Calculated properties

HISS+SOC predicts that an ordered Ga0.2Al0.8As0.4Sb0.6(010) slab in Cm (6.3 Å thin film) has a calculated smallest direct gap of 0.985 eV.

GAM predicts that a (110) film of MgSc3Pd2 (~12 Å thick) has a density of states within about 0.2 eV of the Fermi energy of 1.049 states/eV per atom.

r2SCAN+D4 gives the V_Cl⁰ defect in Cs2SrCdCl6 in Fm-3m (supercell size: 30 atoms, reference: pure elements) a formation energy E_f of 4.1 eV.

r2SCAN gives TaNbWMo in Cmmm a density of states within about 0.4 eV of the Fermi energy of 0.707 states/eV per atom.